[hybrid DFT (HSE06)] Ga4AlSb3As2 (space group Imm2): calculated energy gap = 0.8 eV
[hybrid DFT (HSE06)] rutile stannic oxide, +4.5% shear strain between [100] and [001]: calculated energy gap = 2.8 eV [observed: unstrained SnO2 (rutile, P42/mnm): band gap 3.7 eV (0 K)]